First-principles data

Q: What does HSE06 hybrid DFT give for a near-interfacial O_i defect in a heterostructure of a-Al₂O₃ on bixbyite In₂O₃(001) (2.7 Å into the amorphous Al2O3 from interface 2, bonded to 1 Al + 1 In + 1 O at charge +2, bonded to 3 Al at charge -2) (remark: one site in one model; one charge is only metastable; the defect moves or rebonds away from this site; its depth differs with its charge; this method missed its lab check; includes rebonding)?
A: The vertical level above valence band of bixbyite In2O3 (charge -1 to 0) is 0.40 eV, the relaxation energy after the vertical transition (charge -1 to 0) is 2.46 eV and the mass-weighted displacement ΔQ between the charge states (0/-1) is 3.7 amu^½ Å.